Calculated properties

ordered AuRhGeSe2.5S1.5 [Cm, #8] | MACE-MPA-0 (machine-learned potential) | G_Hill 25.19 GPa | Hill Young's modulus EH 68.33 GPa | max. Γ phonon freq. (computed cell) 324.6 1/cm | energy relative to the composition-weighted average of AuRhGeS4 and AuRhGeSe4 in their Imma forms -3.586 meV atom⁻¹ | isotropic Poisson ratio (VRH) 0.356 | speed of sound (longitudinal, polycrystalline) 4.018 km s⁻¹
ZrV2Ru3(110) surface [P4/mmm, #123], 4.2 Å thick | DFT-PBEsol | work function φ 4.38 eV